DFT results

Q: What does r²SCAN+rVV10 give for sphalerite-structure AlN:(Be,Si) with 4.17 at.% Be and 4.17 at.% Si relative to all cations (0 GPa, Al44Be2Si2N48 quasirandom supercell, single configuration)?
A: The ECN of N is 4.0 and the average bond distance of N to its bonded neighbors is 1.877 Å.